Computed values

r2SCAN+rVV10 run on bare TiN(100), reaction RuCpEt(CO)2 → Ru(C5H5)(CO)2* + Et* (RuCpEt(CO)2 = dicarbonyl(cyclopentadienyl)(ethyl)ruthenium) at a full inhibitor layer of acetic acid (bound by AcOH → C2H3O2* + ½ H2; 5.6 per nm²), 1.78 nm² cell (remark: an unconfirmed saddle) finished: q_Bader of the reacting Ti atom at the transition state = 1.94 e, q_Bader of the reacting Ru atom at the transition state = 0.61 e, q_Bader of the reacting C atom at the transition state = 0.11 e